Computed values

Within GGA-PBE, a nanosheet of TaS2 (double layer, interlayer rotation 180°, S–S eclipsed across the interface) is found to have an electronic density of states near the Fermi level (within about 0.2 eV) of 0.486 states/eV per atom.